YScSiO5 (C2), Cl atom occupying an O lattice site (site 3 of 10), 1 out of 20 by r2SCAN+D3(BJ) (remark: doubtful: it includes the strain energy of another functional's geometry) -> substitution energy 5.83 eV
ScAlN2 (R-3m), C substituting for N, 1 in 14 by PBEsol -> substitution energy 4.26 eV